{"formula": "monoclinic HfO2", "case": "Cu dopant on a Hf site (CuHf), net magnetization 2 μB (q = -1), 1 μB (q = -2), metastable geometry for q = -1", "xc": "r²SCAN", "remark": "one vibration describes it poorly; such values missed their lab check", "effective phonon energy (charge -1, along the -1/-2 configuration coordinate) [meV]": 26, "Huang Rhys factor (charge -2, from the geometry of charge -1)": 49, "effective phonon energy (charge -2, along the -1/-2 configuration coordinate) [meV]": 18, "emission width at 0 K (electron capture at charge -1) [eV]": 0.40}